Computed values

When hexagonal Hf₂Co₁₂P₇ (space group P6̄) is calculated with GGA-PBEsol, the formation energy is -0.9 eV/atom. When trigonal Ti₂ZrCN₂ (space group P3m1) (-1% uniaxial strain along [1-100]) is calculated with PET-OMat-S (machine-learned potential), the volume is 11 Å³/atom. When half-Heusler HfNiSi (-1.5% biaxial strain in the (001) plane) is calculated with PET-OMat-S (machine-learned potential), the energy relative to the unstrained cell is 7.599 meV/atom and the mean in-plane stress, positive in tension is -5.158 GPa. We ran PBE0 on rhombohedral LaScB₂O₆ (space group R3̄) and found that its calculated band gap is 7.5 eV. When trigonal MgZnO₂ (space group P3m1) is calculated with GGA-PBEsol, the elastic constant C33 is 171.4 GPa, the elastic constant C44 is 43.21 GPa, the Poisson's ratio (Hill average) is 0.352, the longitudinal speed of sound in a polycrystal is 6.643 km/s, the transverse speed of sound in a polycrystal is 3.177 km/s and the elastic Debye temperature is 466.8 K. When a sheet of GeS (-0.5% biaxial strain in its plane) is calculated with GGA-PBE, the electron affinity is 3.4 eV. We ran r2SCAN meta-GGA on orthorhombic ZrP₂ (space group Pnma) (-1.5% uniaxial strain along [010]) (remark: doubtful: the average over energy may be far from the value at the Fermi level itself, and can even change the other way) and found that its density of states within about 0.4 eV of the Fermi level is 0.162 states/eV per atom. When monoclinic TaMo₃N₄ (space group P2/m) is calculated with r2SCAN meta-GGA, the lattice constant a is 4.950 Å, the lattice constant b is 2.885 Å, the lattice constant c is 5.720 Å, the density is 10.67 g/cm³, the mean distance to the nearest neighbour is 2.184 Å and the β of the conventional cell is 90.19 °. We ran DFT-LDA on trigonal MgCu₃O₄ (space group P3m1) and found that its calculated band gap is 0.0 eV. We ran HSE06 hybrid DFT on monoclinic GeSiN₂O (space group Cm) and found that its calculated band gap is 5.3 eV. When TaVN2 (space group P-6) (+0.75% uniaxial strain along [1-100]) is calculated with SevenNet-0 (machine-learned potential), the energy relative to the unstrained cell is 0.092 meV/atom and the uniaxial stress, positive in tension is 0.444 GPa. When tetragonal Ba₂TiSnO₆ (space group P4/mmm) is calculated with GGA-PBEsol, the formation energy is -2.8 eV/atom.